{"formula": "orthorhombic Ca1 Si1 Sr1", "sg": "Pnma, orthorhombic", "xc": "r2SCAN", "net magnetization [μ_B/atom]": 0.0}
{"formula": "triclinic Cs2 S10 Sn5 Xe3", "sg": "P-1, triclinic", "xc": "r2SCAN", "net magnetization [μ_B/atom]": 0.0}
{"formula": "tetragonal La2 O7 Sc2 Sr1", "sg": "I4/mmm, tetragonal", "xc": "PBE", "net magnetization [μ_B/atom]": 0.0}
{"formula": "YAu6In", "sg": "P4/mmm", "xc": "PBE", "net magnetization [μ_B/atom]": 0.0}
{"formula": "tetragonal InTe", "sg": "I4/mcm", "xc": "r²SCAN+rVV10", "net magnetization [μ_B/atom]": 0.0}
{"formula": "rhombohedral B2 C8 Hf5 Zr4", "sg": "R-3m, rhombohedral", "xc": "r2SCAN", "net magnetization [μ_B/atom]": 0.0}
{"formula": "tetragonal Na6 O5 Pb1", "sg": "I4mm, tetragonal", "xc": "HSE06", "net magnetization [μ_B/atom]": 0.0}
{"formula": "Mn2Cl5", "sg": "P21", "xc": "r²SCAN+U+rVV10", "net magnetization [μ_B/atom]": 0.0}
{"formula": "Cs2LiYF6", "sg": "Fm-3m", "xc": "r²SCAN+rVV10", "net magnetization [μ_B/atom]": 0.0}
{"formula": "monoclinic Ag3 Hg1 O8 P2", "sg": "C2/m, monoclinic", "xc": "r2SCAN", "remark": "the magnetic order is undecided", "net magnetization [μ_B/atom]": 0.1}
{"formula": "Li2AgBi", "sg": "F-43m", "xc": "PBE", "net magnetization [μ_B/atom]": 0.0}
{"formula": "monoclinic Cl7 K1 Mo2", "sg": "C2, monoclinic", "xc": "r2SCAN", "net magnetization [μ_B/atom]": 0.0}